Calculated properties

Crystal	Case	Functional	Remark	Activation barrier (from the adsorbed state) [eV]	Transition-state energy (relative to the separated reactants) [eV]
amorphous Si3N4 surface with 4.3 NH2 nm⁻² and 4.3 NH nm⁻²	reaction Ru(tmm)(CO)3 → Ru(tmm)(CO)2* + CO (Ru(tmm)(CO)3 = tricarbonyl(trimethylenemethane)ruthenium), supercell area of 1.16 nm²	rev-vdW-DF2//r²SCAN+rVV10	r2SCAN+rVV10 missed its lab check on barriers; its edge-sharing tetrahedra may be unusually reactive; one patch of a glass that a learned potential made; the slab has a lower form	1.56	0.98